Task: estimate the HSE06 with spin–orbit coupling result for pyrite-type ZnSe<sub>2</sub>.
Answer: Seebeck coefficient S (undoped, DOS scattering, 900 K) 329 uV/K